Simulation summary

- Co2PdNiAs2 in P-62m: PET-OMat-S (machine-learned potential) volume 13 Å³ per atom
- ScGa5Al2O12 in R3: vdW-DF hole mass (harmonic mean over directions) 2.323 m_e
- BN in P6_3/mmc, biaxial ε∥ = +2.4%, (0001) plane: PBEsol (remark: doubtful) hole mass (harmonic mean over directions) 1.169 m_e
- Mg3SnO4 in Cmmm: PBE+D3(BJ) volume 12 Å³ per atom